Simulation summary

formula & symmetry & method & remark & formation energy per atom [eV per atom] & observed \\
\hline
monoclinic ordered Zr0.5Hf0.5O2 & P2_1/m & DFT (PBE) & doubtful: it includes the strain energy of another functional's geometry & -3.48 & - \\
HfSeTe & P3m1 & PBE+D3(BJ) & - & -1.07 & - \\
orthorhombic HfFeSb3 & Pbcm & DFT (PBE) & - & -0.15 & - \\
trigonal GeSSe & P3m1 & DFT-LDA & - & -0.23 & - \\
cubic columbium carbide & - & LAK & doubtful: it includes the strain energy of another functional's geometry & -0.62 & formation enthalpy -140.6 kJ/mol, or -0.72852 eV/atom (298.15 K) \\
tetragonal PbCo2ZrO6 & P4/mmm & DFT (PBE) & doubtful: it includes the strain energy of another functional's geometry & -1.56 & - \\
trigonal Ba3SrTa2O9 & P-3m1 & MACE-MPA-0 (machine-learned potential) & - & -3.13 & - \\
orthorhombic In2GaSb3 & C222_1 & DFT-LDA & doubtful: it includes the strain energy of another functional's geometry & -0.07 & - \\
rhombohedral ordered HgS0.25Se0.25Te0.5 & R3m & PET-OMAD-S (machine-learned potential) & - & -0.14 & - \\
trigonal ordered ZnSe0.5Te0.5 & P3m1 & DFT (PBEsol) & - & -0.50 & - \\
pyrite-type CdSe2 & - & rSCAN & - & -0.45 & - \\
monoclinic ordered InP0.25As0.75 & Pc & MACE-MPA-0 (machine-learned potential) & - & -0.24 & - \\